Calculated properties

DFT-r2SCAN run on ZrRhPdAl (I-4m2), (100) surface, 6.2 Å thick film finished: density of states within about 0.2 eV of the Fermi energy = 0.667 states/eV per atom
optB88-vdW run on HfZr2NbN4 (R-3m), (11-20) surface, 8.0 Å thick film finished: density of states within about 0.2 eV of the Fermi energy = 0.575 states/eV per atom
v2-sregTM run on YCuP (P-6m2), (11-20) surface, 11.7 Å thick film (remark: doubtful) finished: density of states within about 0.2 eV of the Fermi energy = 0.602 states/eV per atom
DFT-HSE06 run on LaHfNbN3 (P2_1/m), (100) surface, 11.1 Å thick film finished: density of states within about 0.2 eV of the Fermi energy = 0.315 states/eV per atom
r²SCAN+D3(BJ)-ATM run on BaPd2InGe (P4/nmm), (100) surface, 4.5 Å thick film finished: density of states within about 0.2 eV of the Fermi energy = 0.424 states/eV per atom
DFT-PBEsol run on RhPtPd2Ga2 (Pmc21), (110) surface, 10.8 Å film finished: density of states within about 0.2 eV of the Fermi energy = 0.560 states/eV per atom
DFT-r2SCAN run on Au5Ag4Zn4 (I4/m), (110) surface, 21.3 Å film finished: density of states within about 0.2 eV of the Fermi energy = 0.271 states/eV per atom
DFT-HSE06 run on SrScP (P4/nmm), (100) surface, 10.4 Å thick film finished: density of states within about 0.2 eV of the Fermi energy = 0.514 states/eV per atom
DFT-r2SCAN run on Ti3Se4 (C2/m), (110) surface, 13.3 Å thick film finished: density of states within about 0.2 eV of the Fermi energy = 0.712 states/eV per atom
HISS run on FeCoSi (Pnma), (010) surface, 7.4 Å thick film finished: density of states within about 0.2 eV of the Fermi energy = 0.146 states/eV per atom, spin polarization around the Fermi energy = 40.16 %, largest on-site spin moment = 3.252 μB
DFT-PBEsol run on Y2Ag2Sn (P4/mbm), (100) surface, 3.8 Å thick film finished: density of states within about 0.2 eV of the Fermi energy = 0.865 states/eV per atom
DFT-HSE06 run on Cr3N2 (R-3c), (0001) surface, 4.7 Å thick film finished: density of states within about 0.2 eV of the Fermi energy = 0.513 states/eV per atom
DFT-PBEsol run on ZrCuGa (P-6m2), (11-20) surface, 10.4 Å thick film finished: density of states within about 0.2 eV of the Fermi energy = 0.766 states/eV per atom
r²SCAN+SOC run on BaScP (P4/nmm) finished: density of states within about 0.2 eV of the Fermi energy = 0.817 states/eV per atom
DFT-r2SCAN run on TaMoO4 (Cmmm), (100) surface, 6.9 Å thick film finished: density of states within about 0.2 eV of the Fermi energy = 0.610 states/eV per atom
vdW-DF2 run on SnAsTe3 (R3m) finished: density of states within about 0.2 eV of the Fermi energy = 0.481 states/eV per atom
DFT-r2SCAN run on Ru2PtNi (R3m), (11-20) surface, 6.7 Å thick film finished: density of states within about 0.2 eV of the Fermi energy = 1.349 states/eV per atom
vdW-DF3-opt1 run on HfTa2C2 (Immm), (010) surface, 6.5 Å thick film finished: density of states within about 0.2 eV of the Fermi energy = 0.468 states/eV per atom
DFT-HSE06 run on YCu4Al2 (I4/mmm), (101) surface, 11.9 Å thick film finished: density of states within about 0.2 eV of the Fermi energy = 0.263 states/eV per atom
DFT-HSE06 run on V5GaAl2 (I4/mmm) finished: density of states within about 0.2 eV of the Fermi energy = 0.509 states/eV per atom
DFT (LDA) run on LaYAgAl (P4mm), (110) surface, 10.1 Å film finished: density of states within about 0.2 eV of the Fermi energy = 0.982 states/eV per atom
DFT-HSE06 run on SrCa2Mg2Ga2 (R-3m) finished: density of states within about 0.2 eV of the Fermi energy = 0.259 states/eV per atom
DFT-PBEsol run on Fe2Co2Al7 (C2/m), (100) surface, 8.9 Å film finished: density of states within about 0.2 eV of the Fermi energy = 0.526 states/eV per atom, largest on-site spin moment = 2.630 μB
DFT-HSE06 run on MgIn2P2 (P6_3/mmc), (10-10) surface, 13.6 Å thick film finished: density of states within about 0.2 eV of the Fermi energy = 0.336 states/eV per atom